Computed values

formula, space group, case, functional, calculated band gap [eV]
RhAl₄Ge (110) surface, "I4₁/amd, no. 141", 8.4 Å thick film, r2SCAN meta-GGA, 0.00
ordered Hg₀.₅Mg₀.₅Se, "I4̄2d, no. 122", -, OFR2, 0.97
ordered Ga₀.₅Al₀.₅N (010) surface, "Cm, no. 8", 7.9 Å thick film, HSE06@PBE, 3.47
CsAuSe₃ (001) surface, "C2/c, no. 15", 10.6 Å thick film, HISS+SOC, 2.72
SrYAu₂Zn₂, "P3̄m1, no. 164", -, HSE06 hybrid DFT, 0.00
SrMgGa, "Pnma, no. 62", -, HSEsol, 0.00
delta′-dititanium nitride (101) surface, -, 14.9 Å thick film, HISS, 0.00
Ti3Mo2Zn, -, "(101) film, about 9 Å thick ({310} on the underlying cubic axes), with Nb for the outermost Ti", HSE06 hybrid DFT, 0.00
YAu₃Ga₂ (110) surface, "C2/m, no. 12", 8.5 Å thick film, mBEEF, 0.00
MgAg₂Cu (110) surface, "Fm3̄m, no. 225", 8.9 Å thick film, SOGGA, 0.00
Sc₄Pt₂CuCd, "C2/m, no. 12", -, HSE06 hybrid DFT, 0.00
Cu₂HgSiSSe₃ (010) surface, "Cm, no. 8", 12.0 Å thick film, DFT (PBEsol), 0.67
MoNiAs, P-62m, "(10-10) surface, 20.6 Å film", DFT-LDA, 0.00
SrIrCuZn (112̄0) surface, "R3m, no. 160", 10.7 Å thick film, DFT (PBEsol), 0.00
InSn₂Sb, "I4̄2d, no. 122", -, r2SCAN meta-GGA, 0.00
CoAgAl, "I4mm, no. 107", -, HSE03, 0.00